Simulation summary

* Ca2Mn2P2N in No. 12, (010) surface plane, 7.4 Å slab: MACE-MPA-0 (machine-learned potential) specific surface energy 1.29 J m⁻²
* Ir3Rh in No. 194: r2SCAN-L atomic volume 14.4 Å³ per atom
* Mg2MnAu9 in No. 123, neutral N interstitial (N(i)), calculated in a cell of 24 atoms: rMS-RPBEl electronic density of states near the Fermi level (within about 0.4 eV) 0.314 states/eV per atom, spin polarization near the Fermi level -10.93 %, net spin magnetisation per cell 9.279 μ_B, highest spin magnetic moment among all atomic sites 4.269 μ_B
* CaNbSi2O7 in No. 5, neutral F interstitial (F(i)), calculated in a cell of 33 atoms: TASK electronic density of states near the Fermi level (within about 0.4 eV) 0.400 states/eV per atom